Calculated properties

Q: What does r2SCAN give for Ni2S3 (R-3c)?
A: The Im ε_inter at ħω = 0.5 eV is 87, the Im ε_inter at ħω = 0.75 eV is 66, the Im ε_inter at ħω = 1 eV is 41, the Im ε_inter at ħω = 1.25 eV is 26, the Im ε_inter at ħω = 1.5 eV is 21 and the Im ε_inter at ħω = 2 eV is 19.